Task: estimate the HSE06 on r2SCAN geometries result for the recoil ejection of SiCl3 from the surface of Si(111), with one H on each top Si atom, then modified (added HCl: 3.5 per nm²) (kick along the outward normal to the group SiCl3 as a whole, which has 1 Si-Si bond to the surface and whose Si lies 1.10 Å below the highest atom, 1.15 nm² cell at 0 K) (remark: the same calculation in r2SCAN missed its lab check on differences between elements' cohesive energies).
Answer: energy required to fully detach neutral SiCl3 without re-optimisation of either fragment 2.71 eV

Q: What does transition-state theory on r2SCAN+rVV10 give for the reaction Hf(NMe2)4 → C8H23HfN4* + H* (by C-H scission; Hf(NMe2)4 = tetrakis(dimethylamido)hafnium) at a full inhibitor layer of methanethiol (bound by MeSH → CH3S* + ½ H2; 6.3 per nm²), less one molecule per cell, on clean Ru(0001) (surface cell area 1.57 nm², p = 10 Pa) (remark: not checked against measurements; the inhibitors move aside, over an unknown barrier; with estimated vibrations)?
A: The Arrhenius activation energy at 250 °C, relative to the adsorbed state is 0.85 eV, the log10 of the first-order pre-exponential factor for reaction of the adsorbed species in s⁻¹ at 250 °C is 13.1, the log10[k(250 °C)/s⁻¹] for the adsorbed precursor state reacting is 4.9, the decadic logarithm of the reverse reaction rate constant, k in s⁻¹, at 250 °C is 8.8 and the log10 of the reaction probability per impingement at T = 250 °C is -10.4.

Task: estimate the DFT (r2SCAN) result for a Ga atom (neighbours O at 1.83, 1.85, 1.85 and 1.90 Å; nearest metal Ga at 2.80 Å) in amorphous Ga2O3 (defect-free, quenched sample 1) (remark: not checked against measurements; a learned potential made the glass).
Answer: initial-state Ga 1s core-level binding energy shift relative to the Ga average in the defect-free film 0.19 eV

Q: What does optB88-vdW//rev-vdW-DF2 give for Ta(NH)Br2* + H* → Ta(NH)Br* + HBr* on the N-terminated ε-TaN(10-11) surface (remark: the same calculation in rev-vdW-DF2 missed its lab check; a much lower path may exist; only an estimate, as no saddle converged)?
A: The activation barrier from reactants adsorbed at infinite separation is 3.80 eV.